{"compound": "a-InGaZnO₄ model prepared by cooling at 270 K/ps", "system": "Zn atom (bonded to 4 O; 2.86 Å from the defect) at interstitial H (charge -1; as a hydroxyl; nearest metals Zn at 2.4 Å, Zn at 2.5 Å, Ga at 2.5 Å, Zn at 2.9 Å and Zn at 3.1 Å)", "method": "DFT (r2SCAN)", "remark": "not checked against measurements; a learned potential made the glass; metals trap two of the electrons, and in HSE06 such forms are almost never as stable as charge +1; without the cell's charged background, about 0.2 eV higher per unit of positive charge; with the core hole its sign may differ", "initial-state Zn 1s binding-energy shift (relative to its element's mean in the defect-free film) [eV]": 0.11, "initial-state Zn 1s binding-energy shift (relative to the same atom without the defect) [eV]": 0.18}